Simulation summary

formula  space group  functional  CBM effective mass [m_e]
monoclinic ordered ScIn0.5Ga2Al0.5As4  Pm  GGA-PBEsol  0.07
tetragonal AgCd2AlS4  I-42m  GGA-PBEsol  0.16